Relaxed structures from a DFT study of As on Ga's site at the perfect screw dislocation in GaP (F-43m)

They can include metastable forms and reference structures, such as a clean host or a free molecule. Learned potentials proposed many of the starting structures, and made any amorphous part.

The defect in the dipole's cell (AsGa287P288, charge -2), relaxed in r2SCAN:
576
Lattice="20.4179 -18.8984 1.9269 19.8643 18.8984 -1.9277 0 0 15.4207" pbc="T T T"
Ga 28.95 9.829 -0.94
P 13.312 8.991 -0.717
P 26.71 9.09 -0.735
P 24.483 5.945 -0.56
Ga 13.308 6.634 -0.65
Ga 15.537 9.793 -0.569
Ga 22.238 9.861 -0.552
Ga 24.455 13.031 -0.575
P 17.799 5.886 -0.486
Ga 20.022 6.694 -0.476
P 20.013 9.055 -0.51
P 15.536 12.15 -0.526
P 22.23 12.224 -0.486
Ga 17.753 12.959 -0.445
Ga 17.826 3.528 -0.349
P 17.733 15.317 -0.296
Ga 19.939 16.137 -0.274
Ga 39.133 0.382 0.037
P 19.862 18.493 -0.014
Ga 32.437 0.312 0.076
Ga 5.564 0.461 0.103
P 30.267 -0.545 0.26
P 24.737 -3.467 0.356
Ga 13.575 -2.844 0.365
Ga 26.982 -2.639 0.435
P 5.475 2.809 0.373
Ga 34.594 3.475 0.432
P 32.379 2.663 0.595
Ga 7.699 3.563 0.607
Ga 11.351 -6.055 0.743
P 11.393 -3.735 0.663
P 7.702 5.933 0.707
P 29.24 -6.656 0.802
Ga 30.087 6.653 0.86
P 9.944 9.045 0.943
P 30.084 9.026 0.937
Ga 9.935 6.683 1.023
P 9.091 -6.705 1.072
P 27.841 5.933 1.121
Ga 31.472 -5.902 1.17
P 31.454 -3.545 1.241
Ga 27.831 3.576 1.209
Ga 12.188 9.785 1.174
Ga 25.595 9.878 1.23
P 12.236 2.68 1.29
P 14.441 5.854 1.32
P 25.594 12.247 1.307
Ga 16.667 6.657 1.419
Ga 23.368 6.722 1.38
P 16.661 9.016 1.374
P 23.363 9.086 1.36
Ga 18.885 9.824 1.419
Ga 14.412 12.935 1.395
P 4.558 -3.502 1.523
Ga 6.768 -2.664 1.455
P 10.299 -0.554 1.504
P 25.607 2.803 1.492
Ga 14.453 3.494 1.463
P 21.142 5.918 1.459
P 18.876 12.183 1.474
Ga 21.094 12.993 1.466
Ga 33.669 -2.809 1.568
P 18.947 2.74 1.612
Ga 21.165 3.557 1.59
P 21.063 15.352 1.623
Ga 12.437 0.354 1.84
Ga 25.632 0.446 1.829
P 16.814 -0.436 1.941
P 23.431 -0.37 1.881
Ga 2.189 0.421 1.934
Ga 19.019 0.386 1.887
P 33.593 -0.464 1.968
P 6.687 -0.324 2.009
Ga 35.796 0.346 1.995
P 19.22 -16.158 2.214
Ga 21.433 -15.338 2.223
P 21.349 -3.539 2.191
Ga 16.885 -2.794 2.183
Ga 23.57 -2.715 2.226
P 19.154 -6.712 2.344
Ga 21.379 -5.898 2.346
P 14.671 -3.609 2.311
P 35.733 2.703 2.315
Ga 4.358 3.59 2.312
P 21.416 -12.977 2.353
Ga 16.938 -12.249 2.4
Ga 23.638 -12.167 2.422
P 16.937 -9.884 2.446
P 23.641 -9.804 2.447
Ga 19.161 -9.074 2.395
Ga 14.682 -5.97 2.442
P 14.715 -13.053 2.498
P 25.873 -6.629 2.498
P 28.144 -3.468 2.491
Ga 10.197 -2.801 2.502
Ga 25.866 -8.987 2.572
P 8.824 2.887 2.62
Ga 31.217 3.461 2.628
Ga 12.457 -9.123 2.653
P 12.46 -6.763 2.667
Ga 28.116 -5.832 2.668
P 31.216 5.842 2.728
Ga 28.886 0.383 2.843
Ga 8.743 0.566 2.899
Ga 28.955 9.836 2.914
P 28.977 2.759 3.038
P 11.081 5.872 3.018
P 32.613 -6.767 3.097
Ga 7.967 -5.867 3.06
Ga 11.076 3.503 3.115
Ga 26.725 6.703 3.103
P 13.31 9.002 3.144
P 26.719 9.074 3.118
P 7.988 -3.488 3.223
Ga 30.361 -2.74 3.195
Ga 13.313 6.644 3.21
P 24.487 5.944 3.298
P 20.008 9.049 3.345
Ga 15.537 9.795 3.288
Ga 22.233 9.856 3.304
P 15.534 12.152 3.331
Ga 24.451 13.024 3.274
Ga 24.502 3.584 3.424
P 17.79 5.876 3.369
Ga 20.014 6.688 3.38
P 22.226 12.218 3.367
Ga 17.752 12.962 3.413
P 34.824 -3.611 3.47
Ga 3.408 -2.724 3.509
P 15.586 2.702 3.45
P 22.283 2.775 3.533
Ga 17.812 3.515 3.507
Ga 37.028 -2.796 3.58
P 17.73 15.32 3.565
Ga 19.936 16.141 3.587
P 3.266 -0.378 3.841
P 20.143 -0.408 3.828
P 26.794 -0.342 3.751
Ga 15.624 0.355 3.811
Ga 22.338 0.417 3.789
P 13.378 -0.461 3.913
P 36.983 -0.441 3.854
Ga 5.444 0.429 3.922
Ga 39.173 0.383 3.878
P 19.862 18.495 3.861
Ga 32.491 0.282 3.991
P 22.563 -16.122 4.128
P 18.008 -3.584 4.121
Ga 20.223 -2.763 4.089
Ga 18.083 -15.383 4.175
P 24.706 -3.499 4.213
Ga 13.524 -2.812 4.219
P 5.486 2.8 4.229
P 18.067 -13.019 4.308
Ga 20.289 -12.207 4.289
P 20.285 -9.844 4.326
P 22.504 -6.672 4.299
Ga 18.032 -5.943 4.266
Ga 26.935 -2.669 4.28
P 30.344 -0.612 4.272
Ga 34.573 3.467 4.302
P 24.761 -12.95 4.355
Ga 15.812 -9.117 4.391
Ga 22.511 -9.033 4.359
P 15.811 -6.754 4.354
Ga 24.733 -5.857 4.384
Ga 13.584 -12.285 4.47
Ga 26.986 -12.156 4.523
P 13.589 -9.922 4.534
P 26.989 -9.8 4.524
P 11.279 -3.515 4.498
P 32.36 2.646 4.469
Ga 7.689 3.677 4.502
Ga 11.301 -5.913 4.591
P 7.685 6.007 4.576
Ga 29.228 -9.043 4.745
P 29.241 -6.689 4.659
Ga 30.076 6.644 4.714
P 30.081 9.02 4.789
P 9.946 9.05 4.802
P 9.083 -6.688 4.931
Ga 9.939 6.692 4.878
Ga 31.502 -6.024 5.011
P 27.844 5.887 4.988
Ga 12.189 9.783 5.049
P 31.529 -3.713 5.071
Ga 27.861 3.496 5.056
Ga 25.588 9.873 5.074
P 12.223 2.632 5.176
P 14.433 5.839 5.18
Ga 23.365 6.718 5.235
P 16.659 9.012 5.23
P 23.359 9.081 5.213
P 25.58 12.236 5.16
Ga 6.785 -2.699 5.284
P 25.617 2.781 5.343
Ga 14.446 3.471 5.331
P 21.139 5.916 5.313
Ga 16.662 6.649 5.276
Ga 18.884 9.823 5.275
P 18.878 12.184 5.33
Ga 14.413 12.928 5.26
Ga 21.098 12.997 5.321
P 4.562 -3.515 5.372
Ga 33.705 -2.836 5.413
Ga 21.163 3.555 5.443
Ga 8.711 0.526 5.516
P 18.945 2.739 5.463
P 21.072 15.358 5.478
Ga 25.654 0.421 5.631
P 16.813 -0.444 5.735
P 23.434 -0.373 5.747
Ga 19.011 0.382 5.707
P 33.734 -0.491 5.803
P 6.574 -0.372 5.798
Ga 35.889 0.339 5.827
Ga 2.197 0.421 5.824
Ga 12.347 0.319 5.908
Ga 16.877 -2.798 6.022
P 19.226 -16.159 6.067
Ga 21.436 -15.343 6.076
P 14.665 -3.616 6.135
P 21.34 -3.544 6.052
Ga 23.558 -2.72 6.081
P 21.419 -12.981 6.207
P 19.149 -6.716 6.205
Ga 21.373 -5.903 6.204
P 35.746 2.692 6.163
Ga 4.357 3.589 6.153
Ga 16.932 -12.252 6.259
Ga 23.64 -12.171 6.278
P 16.932 -9.886 6.308
P 23.636 -9.812 6.302
Ga 19.157 -9.078 6.254
P 25.862 -6.655 6.349
Ga 14.68 -5.977 6.283
P 28.111 -3.509 6.334
P 14.71 -13.059 6.364
Ga 25.866 -9.013 6.424
P 8.819 2.766 6.412
Ga 12.452 -9.126 6.476
P 12.452 -6.762 6.463
Ga 28.101 -5.863 6.518
Ga 31.181 3.453 6.51
Ga 10.195 -2.896 6.567
P 31.206 5.841 6.586
P 30.507 -0.562 6.787
Ga 28.949 9.827 6.765
Ga 7.947 -5.881 6.924
Ga 30.369 -2.875 6.911
P 10.286 -0.57 6.907
Ga 11.038 3.505 6.946
P 11.066 5.871 6.871
Ga 26.712 6.723 6.931
P 32.613 -6.772 6.987
P 28.947 2.739 6.98
P 13.31 8.991 7.007
P 26.71 9.083 6.963
P 7.949 -3.516 7.106
P 24.486 5.934 7.147
Ga 13.307 6.634 7.068
Ga 15.536 9.79 7.147
Ga 24.455 13.03 7.131
P 17.799 5.885 7.225
Ga 20.022 6.693 7.235
P 20.013 9.054 7.201
Ga 22.238 9.862 7.157
P 15.535 12.147 7.193
P 22.229 12.225 7.224
P 34.824 -3.619 7.339
P 15.614 2.706 7.312
Ga 24.51 3.568 7.277
Ga 17.752 12.959 7.27
Ga 37.024 -2.797 7.444
Ga 3.42 -2.715 7.361
P 22.281 2.773 7.386
Ga 17.826 3.527 7.362
P 17.73 15.317 7.423
Ga 19.937 16.138 7.442
P 26.69 -0.397 7.608
Ga 22.303 0.414 7.631
P 13.635 -0.487 7.75
P 3.346 -0.366 7.71
P 20.098 -0.406 7.681
P 36.969 -0.445 7.738
Ga 32.481 0.257 7.744
Ga 15.787 0.363 7.66
Ga 39.154 0.381 7.749
P 19.857 18.493 7.711
Ga 5.561 0.462 7.816
Ga 20.206 -2.761 7.942
Ga 28.817 0.516 7.925
P 22.561 -16.12 7.988
Ga 18.088 -15.382 8.028
P 17.99 -3.579 7.976
Ga 20.291 -12.209 8.142
Ga 18.02 -5.94 8.122
P 24.691 -3.518 8.063
Ga 13.576 -2.844 8.075
Ga 26.921 -2.712 8.144
P 5.475 2.81 8.085
Ga 34.573 3.458 8.143
P 18.071 -13.02 8.161
P 24.763 -12.949 8.215
P 20.285 -9.848 8.18
Ga 15.802 -9.111 8.248
Ga 22.509 -9.039 8.215
P 15.797 -6.746 8.211
P 22.499 -6.681 8.154
Ga 24.727 -5.872 8.236
Ga 13.57 -12.27 8.327
P 32.364 2.625 8.311
Ga 7.699 3.564 8.319
Ga 26.982 -12.14 8.409
P 13.571 -9.895 8.389
P 26.988 -9.788 8.394
P 11.394 -3.736 8.372
P 7.702 5.934 8.42
P 29.234 -6.68 8.515
Ga 11.35 -6.056 8.452
Ga 29.231 -9.038 8.605
Ga 30.083 6.672 8.566
P 30.085 9.042 8.647
Ga 9.935 6.684 8.737
P 9.943 9.048 8.66
P 9.091 -6.706 8.779
P 27.827 5.996 8.842
Ga 31.472 -5.943 8.864
P 31.468 -3.596 8.915
Ga 27.844 3.657 8.896
Ga 12.182 9.803 8.895
Ga 25.595 9.88 8.93
P 12.236 2.68 9.002
P 14.441 5.856 9.035
P 25.595 12.248 9.012
Ga 16.668 6.657 9.131
Ga 23.371 6.721 9.084
P 16.662 9.016 9.088
P 23.365 9.085 9.066
Ga 18.886 9.824 9.131
Ga 14.406 12.941 9.111
P 4.558 -3.502 9.232
Ga 6.768 -2.664 9.165
P 10.299 -0.553 9.212
P 25.633 2.787 9.196
Ga 14.454 3.494 9.176
P 21.144 5.917 9.169
P 18.876 12.183 9.188
Ga 21.095 12.994 9.177
Ga 33.68 -2.819 9.261
P 18.949 2.74 9.324
Ga 21.168 3.555 9.3
P 21.062 15.352 9.337
Ga 25.586 0.407 9.495
P 23.392 -0.38 9.594
Ga 12.438 0.355 9.551
Ga 19.015 0.386 9.601
P 33.61 -0.481 9.656
P 16.812 -0.436 9.654
P 6.686 -0.324 9.72
Ga 35.806 0.338 9.689
Ga 2.184 0.421 9.653
P 19.225 -16.159 9.923
Ga 21.435 -15.338 9.934
P 21.335 -3.547 9.901
Ga 16.886 -2.793 9.895
Ga 23.553 -2.725 9.934
P 14.672 -3.607 10.022
P 35.736 2.696 10.017
Ga 4.359 3.592 10.024
P 21.417 -12.977 10.064
Ga 16.934 -12.255 10.11
Ga 23.638 -12.168 10.133
Ga 19.157 -9.079 10.107
P 19.148 -6.717 10.056
Ga 21.372 -5.904 10.057
P 14.712 -13.063 10.207
P 16.933 -9.888 10.157
P 23.638 -9.807 10.158
P 25.867 -6.636 10.207
Ga 14.684 -5.967 10.153
P 28.122 -3.481 10.182
Ga 10.198 -2.801 10.211
Ga 25.864 -8.992 10.285
P 8.824 2.888 10.331
Ga 31.22 3.497 10.333
Ga 12.459 -9.115 10.363
P 12.462 -6.756 10.377
Ga 28.107 -5.839 10.373
Ga 28.901 0.557 10.394
P 31.225 5.871 10.432
Ga 8.743 0.566 10.607
Ga 28.956 9.849 10.623
P 11.081 5.875 10.73
P 32.6 -6.742 10.826
Ga 7.968 -5.865 10.767
Ga 30.361 -2.74 10.797
P 28.97 2.883 10.778
Ga 11.077 3.504 10.827
Ga 26.711 6.746 10.811
P 26.714 9.105 10.832
P 7.989 -3.487 10.931
Ga 13.312 6.651 10.923
P 13.307 9.013 10.859
P 24.489 5.946 11.004
Ga 15.536 9.801 11
Ga 22.237 9.855 11.011
P 15.53 12.158 11.045
Ga 24.454 13.022 10.983
Ga 24.516 3.581 11.113
P 17.792 5.876 11.08
Ga 20.017 6.687 11.089
P 20.011 9.049 11.055
P 22.229 12.217 11.076
Ga 17.749 12.965 11.124
P 34.807 -3.604 11.188
Ga 3.408 -2.725 11.22
P 15.588 2.701 11.161
P 22.292 2.778 11.243
Ga 17.813 3.515 11.217
Ga 37.013 -2.792 11.295
P 17.721 15.323 11.277
Ga 19.929 16.141 11.299
P 26.815 -0.294 11.411
P 20.14 -0.406 11.544
Ga 15.625 0.355 11.523
Ga 22.333 0.421 11.502
P 13.379 -0.459 11.625
P 3.265 -0.378 11.556
P 36.946 -0.439 11.584
Ga 32.445 0.265 11.645
Ga 5.444 0.43 11.634
Ga 39.147 0.381 11.602
P 19.852 18.496 11.575
P 30.331 -0.629 11.724
P 22.563 -16.121 11.841
P 18.01 -3.581 11.834
Ga 20.224 -2.761 11.803
Ga 18.084 -15.384 11.882
P 24.713 -3.482 11.915
Ga 13.526 -2.81 11.93
P 5.487 2.802 11.94
P 18.069 -13.019 12.017
Ga 20.29 -12.205 12
P 20.287 -9.842 12.036
P 22.509 -6.665 12.009
Ga 18.034 -5.941 11.978
Ga 26.938 -2.624 11.964
Ga 34.584 3.468 12
P 24.763 -12.946 12.067
Ga 15.817 -9.111 12.101
Ga 22.513 -9.027 12.07
P 15.814 -6.749 12.066
Ga 24.739 -5.843 12.092
P 32.373 2.641 12.147
Ga 13.592 -12.271 12.175
Ga 26.987 -12.149 12.236
P 13.595 -9.911 12.243
P 26.992 -9.791 12.237
P 11.28 -3.51 12.209
Ga 7.69 3.68 12.213
Ga 11.303 -5.907 12.301
P 7.687 6.011 12.287
P 29.24 -6.665 12.369
Ga 30.088 6.671 12.416
Ga 29.229 -9.025 12.458
P 30.086 9.04 12.499
P 9.946 9.062 12.511
P 9.084 -6.678 12.642
Ga 9.94 6.7 12.588
Ga 31.485 -5.946 12.735
Ga 27.851 3.61 12.748
P 27.84 5.964 12.704
P 31.48 -3.614 12.781
Ga 12.183 9.811 12.758
Ga 25.586 9.881 12.794
P 12.224 2.632 12.886
P 14.435 5.838 12.887
Ga 23.366 6.72 12.94
P 16.661 9.012 12.938
P 23.36 9.082 12.924
P 25.58 12.241 12.875
Ga 6.787 -2.699 12.993
Ga 14.446 3.47 13.04
P 21.141 5.918 13.023
Ga 16.663 6.65 12.985
Ga 18.886 9.823 12.984
P 18.88 12.184 13.038
Ga 14.406 12.944 12.969
Ga 21.101 12.996 13.029
P 4.565 -3.516 13.081
Ga 33.672 -2.816 13.129
P 25.632 2.812 13.051
Ga 21.165 3.557 13.15
Ga 8.714 0.526 13.224
P 18.948 2.74 13.173
P 21.073 15.357 13.184
Ga 25.667 0.448 13.32
P 16.816 -0.442 13.448
Ga 19.014 0.384 13.423
P 33.622 -0.47 13.53
P 6.578 -0.372 13.507
P 23.457 -0.362 13.453
Ga 2.19 0.421 13.536
Ga 12.346 0.319 13.619
Ga 35.812 0.339 13.557
Ga 16.88 -2.796 13.735
P 19.223 -16.158 13.777
Ga 21.435 -15.341 13.787
P 14.668 -3.613 13.846
P 21.354 -3.535 13.764
Ga 23.576 -2.708 13.791
P 21.422 -12.978 13.917
P 19.156 -6.71 13.916
Ga 21.382 -5.894 13.916
P 35.742 2.699 13.873
Ga 4.357 3.591 13.863
Ga 16.937 -12.249 13.968
Ga 23.644 -12.163 13.989
P 16.937 -9.883 14.017
P 23.644 -9.8 14.012
Ga 19.162 -9.072 13.965
Ga 14.683 -5.972 13.993
P 28.121 -3.444 14.021
P 14.715 -13.057 14.068
Ga 25.874 -8.992 14.136
P 25.878 -6.627 14.059
P 8.819 2.766 14.12
Ga 12.458 -9.115 14.185
P 12.456 -6.753 14.174
Ga 28.116 -5.812 14.224
As 28.846 0.463 14.204
Ga 31.252 3.471 14.17
Ga 10.196 -2.894 14.278
P 31.212 5.852 14.286
Ga 7.948 -5.879 14.636
Ga 30.346 -2.677 14.631
P 10.286 -0.568 14.618
P 28.984 2.805 14.637
P 11.067 5.872 14.578
P 32.6 -6.735 14.699
Ga 11.038 3.506 14.655
Ga 26.709 6.733 14.663
P 7.949 -3.515 14.818
P 15.614 2.706 15.021
Ga 24.503 3.583 14.976
P 34.805 -3.602 15.051
Ga 3.421 -2.717 15.069
P 22.281 2.778 15.095
Ga 37.01 -2.792 15.155
P 26.803 -0.274 15.334
Ga 22.327 0.421 15.344
P 3.349 -0.367 15.415
P 20.116 -0.401 15.392
P 36.938 -0.44 15.45
Ga 15.786 0.363 15.371
P 13.635 -0.487 15.46
P 22.559 -16.119 15.698
Ga 18.088 -15.381 15.737
P 17.997 -3.574 15.687
Ga 20.216 -2.756 15.654
Ga 18.025 -5.936 15.832
P 18.073 -13.017 15.871
P 24.765 -12.945 15.925
Ga 20.294 -12.203 15.852
P 20.294 -9.839 15.89
Ga 22.52 -9.023 15.925
P 15.801 -6.742 15.921
P 22.52 -6.659 15.864
Ga 24.752 -5.836 15.946
Ga 13.581 -12.264 16.031
Ga 15.806 -9.107 15.957
Ga 26.984 -12.133 16.118
P 13.575 -9.891 16.097
P 26.993 -9.779 16.104
Ga 29.234 -9.02 16.312
